formula, space group, system, method, lowest optical phonon frequency at Γ (imaginary shown as negative) [1/cm]
Heusler NbRu2Al, -, uniaxially strained by +1% along [111], r2SCAN meta-GGA, 199.0
ZrCuIn, "F-43m, cubic", at the lattice parameters of ZrAuIn, GAM, 142.0